Simulation summary

Q: What does r2SCAN+rVV10 give for the reaction O-H* + HfCp(OMe)3 → O-Hf(C5H5)(OMe)2* + MeOH (HfCp(OMe)3 = (cyclopentadienyl)trimethoxohafnium) at a full inhibitor layer of (dimethylamino)trimethylsilane (bound by SiMe3(NMe2) + H* → SiC3H9* + C2H7N; 2.5 per nm²), less one molecule per cell, on amorphous HfO2 with 6.7 OH/nm² (cell footprint 1.19 nm²) (remark: one patch of a glass that a learned potential made)?
A: The Bader charge of the reacting H atom at the transition state is 0.63 e and the Bader charge of the reacting Hf atom at the transition state is 2.54 e.

Task: estimate the r2SCAN+rVV10 result for the reaction C6H11O* + H* → C6H12O at a full inhibitor layer of 3-hexyne (bound by hexyne + H* → C6H11*; 3.1 per nm²) on TiN(111) covered by a complete O layer continuing the N sublattice, with H on one third of the O atoms (cell footprint 1.62 nm²).
Answer: Bader charge of the reacting H atom at the transition state 0.62 e

Task: estimate the r2SCAN+rVV10 result for the reaction O-H* + Si(OH)(OtBu)3 → O-Si(OH)(OtBu)2* + tBuOH (Si(OH)(OtBu)3 = tris(tert-butoxy)(hydroxy)silane) at a full inhibitor layer of (dimethylamino)trimethylsilane (bound by SiMe3(NMe2) + H* → SiC3H9* + C2H7N; 0.7 per nm²) on methylated a-SiO2 (SiOCH model) with 2.8 Si-CH3 and 1.4 OH per nm² (cell footprint 1.45 nm²) (remark: one patch of a glass that a learned potential made; the slab may have a lower form).
Answer: Bader charge of the reacting H atom at the transition state 0.66 e and Bader charge of the reacting Si atom at the transition state 3.32 e